Calculated properties

formula	symmetry	case	functional	remark	result
hexagonal RuCo₄Cu₉	P6̄m2	-	mBEEF	-	density of states N(E) averaged over approximately E_F ± 0.4 eV 0.580 states/eV per atom; spin polarization ratio near the Fermi energy -32.43 %; maximum spin magnetic moment on a single atom 1.905 Bohr magnetons
Ga3Al3P5Sb	P3m1	Si substituting for Al (site 1 of 3), 1 in 9	DFT (PBEsol)	-	density of states N(E) averaged over approximately E_F ± 0.4 eV 0.169 states/eV per atom
hexagonal HfNi₆Si₄	P6̄m2	neutral antisite nickel on the silicon sublattice (Ni_Si) (9-fold site), 33-atom cell	DFT (r2SCAN)	doubtful: the average over energy may be far from the value at the Fermi level itself, and can even change the other way	density of states N(E) averaged over approximately E_F ± 0.4 eV 0.531 states/eV per atom
trigonal Zr₃PdAl₃Ge₂	P31m	zinc substituting for germanium (Zn_Ge), 1 in 6	TM	-	density of states N(E) averaged over approximately E_F ± 0.4 eV 0.630 states/eV per atom
cubic Ag₃AsSe₄	P4̄3m	-	HSEsol	-	density of states N(E) averaged over approximately E_F ± 0.4 eV 0.232 states/eV per atom
trigonal ZrRuAl	P31m	-	MS-PBEl	-	density of states N(E) averaged over approximately E_F ± 0.4 eV 0.670 states/eV per atom
tetragonal Ru₆CoAg	P4/mmm	zinc substituting for silver (Zn_Ag), 1 in 4	DFT (r2SCAN)	-	density of states N(E) averaged over approximately E_F ± 0.4 eV 1.237 states/eV per atom
orthorhombic CaV₃Sb₄	Fmmm	tin substituting for antimony (Sn_Sb) (6-fold site), 1 in 16	DFT (r2SCAN)	-	density of states N(E) averaged over approximately E_F ± 0.4 eV 0.713 states/eV per atom
rhombohedral Ca₃Pd₂	R3̄	neutral antisite palladium on the calcium sublattice (Pd_Ca) (14-fold site), 30-atom cell	BEEF-vdW	-	density of states N(E) averaged over approximately E_F ± 0.4 eV 0.442 states/eV per atom
hexagonal TiMoCN	P6₃mc	phosphorus substituting for nitrogen (P_N), 1 in 8	DFT (PBEsol)	-	density of states N(E) averaged over approximately E_F ± 0.4 eV 0.639 states/eV per atom; spin polarization ratio near the Fermi energy 4.70 %; net magnetic moment of the simulation cell (spin only) 4.967 Bohr magnetons; maximum spin magnetic moment on a single atom 0.357 Bohr magnetons
monoclinic Ni₃Pd₅Se₈	C2/m	-	DFT (r2SCAN)	-	density of states N(E) averaged over approximately E_F ± 0.4 eV 0.585 states/eV per atom; mixing enthalpy with respect to P63/mmc PdSe and P63/mmc NiSe 14.91 meV per atom
Y6GeP2Se3	P-1	neutral P-on-Se antisite (site 2 of 2), 36-atom cell	r2SCAN+rVV10	-	density of states N(E) averaged over approximately E_F ± 0.4 eV 0.249 states/eV per atom
hexagonal TiPo	P6₃/mmc	manganese substituting for titanium (Mn_Ti), 1 in 18	DFT (r2SCAN)	doubtful: the cell isn't fully relaxed	density of states N(E) averaged over approximately E_F ± 0.4 eV 0.776 states/eV per atom; spin polarization ratio near the Fermi energy -6.69 %; net magnetic moment of the simulation cell (spin only) 6.391 Bohr magnetons; maximum spin magnetic moment on a single atom 4.448 Bohr magnetons
monoclinic Hf₅Ti₂C₇	C2/m	neutral carbon vacancy (V_C) (site 4 of 4), 42-atom cell	DFT (PBEsol)	-	density of states N(E) averaged over approximately E_F ± 0.4 eV 0.190 states/eV per atom
Ti2Nb3CN4	P-6m2	neutral C vacancy, 40-atom cell	r2SCAN+SOC	-	density of states N(E) averaged over approximately E_F ± 0.4 eV 0.401 states/eV per atom
rhombohedral Be₃Nb	R3̄m	vanadium substituting for niobium (16-fold site), 1 in 12	DFT (PBEsol)	-	density of states N(E) averaged over approximately E_F ± 0.4 eV 0.339 states/eV per atom
monoclinic Sr₄Mg₄Ga₃Sn	Pm	-	DFT (PBEsol)	-	density of states N(E) averaged over approximately E_F ± 0.4 eV 0.614 states/eV per atom; mixing enthalpy with respect to Pnma SrMgSn and Pnma SrMgGa 5.101 meV per atom
hexagonal Nb₃MoN₄	P6̄m2	-	DFT (PBEsol)	-	density of states N(E) averaged over approximately E_F ± 0.4 eV 0.338 states/eV per atom
orthorhombic PtNi₃	Cmmm	-	DFT (r2SCAN)	-	density of states N(E) averaged over approximately E_F ± 0.4 eV 1.129 states/eV per atom; spin polarization ratio near the Fermi energy -73.41 %; maximum spin magnetic moment on a single atom 0.875 Bohr magnetons
hexagonal Ag₃InGa₃	P6₃/mmc	-	SG4	-	density of states N(E) averaged over approximately E_F ± 0.4 eV 0.412 states/eV per atom
Ta13W3	Amm2	-	mBEEF	-	density of states N(E) averaged over approximately E_F ± 0.4 eV 1.133 states/eV per atom
monoclinic Nb₂Ru₇Al₅	P2/m	neutral antisite niobium on the aluminum sublattice (Nb_Al) (next to 6 Al and 8 Ru), 28-atom cell	mBEEF	doubtful: the average over energy may be far from the value at the Fermi level itself, and can even change the other way	density of states N(E) averaged over approximately E_F ± 0.4 eV 0.370 states/eV per atom
orthorhombic CaAuIn₂	Cmcm	-	DFT (PBEsol)	-	density of states N(E) averaged over approximately E_F ± 0.4 eV 0.325 states/eV per atom
HfZrMoSi2	Cmmm	-	DFT (PBEsol)	-	density of states N(E) averaged over approximately E_F ± 0.4 eV 0.384 states/eV per atom; shear modulus (VRH average) 117.6 GPa; Young's modulus (Voigt–Reuss–Hill average) 289.7 GPa; highest Γ-point phonon frequency of the simulation cell 461.5 cm⁻¹; mixing enthalpy with respect to P4/mbm Hf₂MoSi₂ and P4/mbm Zr₂MoSi₂ 0.142 meV per atom; VRH Poisson's ratio 0.232